Simulation summary

r²SCAN+rVV10 predicts that Ni2PtS6 in C2/m has a nearest-neighbour bond length d(Ni–S) of 2.24 Å and a nearest-neighbour bond length d(Pt–S) of 2.37 Å.